Simulation summary

According to MACE-MPA-0 (machine-learned potential), CdZnSi2O6 (P3m1, trigonal) (remark: without LO-TO splitting) has a highest phonon wavenumber at q = 0 (without LO–TO splitting) of 947 cm^-1. At the DFT (PBEsol) level, cubic cesium lead trichloride (remark: without LO-TO splitting) shows a highest phonon wavenumber at q = 0 (without LO–TO splitting) of 138 cm^-1.